When ordered ZnSe0.5Te0.5 in P3m1 is calculated with Stillinger-Weber (force field), the elastic constant C44 is 25.94 GPa, the isotropic Poisson ratio (VRH) is 0.318, the polycrystalline longitudinal elastic wave velocity vl is 4.636 km s⁻¹, the isotropic aggregate VS is 2.393 km s⁻¹ and the ΘD (elastic) is 270.6 K.
When Fe1 S4 Zn3 in I-42m is calculated with MACE-MPA-0 (machine-learned potential), the bulk modulus K is 69 GPa.
When Al6 Hf1 Ti1 Tl4 in I-42m is calculated with r²SCAN+D3(BJ)-ATM, the electronic density of states near the Fermi level (within about 0.4 eV) is 0.418 states/eV per atom.
We ran SevenNet-l3i5 (machine-learned potential) on SnZn5Te6 in P3m1 and found that its elastic constant C11 is 59.35 GPa, its elastic constant C12 is 33.71 GPa, its elastic constant C13 is 24.52 GPa, its elastic constant C33 is 73.35 GPa and its elastic constant C44 is -7.05 GPa.
We ran r²SCAN on Co1 Ni1 Si2 in P21 and found that its shortest Ni–neighbor distance in the first coordination shell is 2.330 Å and its distance from nickel to the furthest atom in its first coordination sphere is 2.733 Å.
When Co3Ni5 in I-4m2 (on the lattice of Rh3Ni5) is calculated with PBEsol, the elastic constant C13 is 90.90 GPa, the elastic constant C33 is 192.4 GPa, the elastic constant C44 is 103.0 GPa, the max. atomic spin moment ms is 1.832 μ_B, the isotropic Poisson ratio (VRH) is 0.244 and the polycrystalline longitudinal elastic wave velocity vl is 5.276 km s⁻¹.
We ran HSE06 on Pb1 Te2 Zn1 in C2/m and found that its calculated smallest direct gap is 1.097 eV.
When Ga1 Se1 Te1 Tl1 in P-6m2 ((0001) plane strained biaxially by -3%) is calculated with r²SCAN+D3(BJ), the a-axis lattice constant is 3.947 Å, the lattice constant c is 17.37 Å, the calculated density is 6.809 g/cm3, the mean nearest-neighbour (NN) spacing is 2.662 Å, the shortest Ga–neighbor distance in the first coordination shell is 2.438 Å and the distance from gallium to the furthest atom in its first coordination sphere is 2.517 Å.
When InSn2TaO6 in Fm-3m is calculated with r²SCAN (remark: doubtful), the extinction coefficient at 589 nm is 0.001.
We ran OFR2 on Cl5 Mo1 O1 Rb2 in I4mm ((110) plane strained biaxially by +2%) (remark: doubtful) and found that its harmonic mean of the directional hole effective masses is 2.390 m_e.
We ran RPA@r²SCAN on AlSeF in C2/m and found that its E_form is -2.11 eV/atom.
We ran HSE06@PBE on In1 Na1 S2 in R-3m and found that its calculated smallest direct gap is 3.004 eV.
We ran r²SCAN on In2BiSb in P-4m2 and found that its elastic constant C44 is 24.58 GPa, its isotropic Poisson ratio (VRH) is 0.297, its polycrystalline longitudinal elastic wave velocity vl is 3.205 km s⁻¹, its isotropic aggregate VS is 1.723 km s⁻¹ and its ΘD (elastic) is 172.1 K.
When Co2Pt2Ni3 in C2/m (+2.4% uniaxial strain along [010]) is calculated with PBEsol, the volume is 11.9 Å³ per atom.
When Ge7 Pb3 in I-4m2 is calculated with r²SCAN+rVV10, the electronic density of states near the Fermi level (within about 0.2 eV) is 0.397 states/eV per atom.
We ran TM on Ag4Y3SbO4S4 in I4mm (on the lattice of Ag4Bi3SbO4S4) and found that its calculated band-gap energy is 1.36 eV.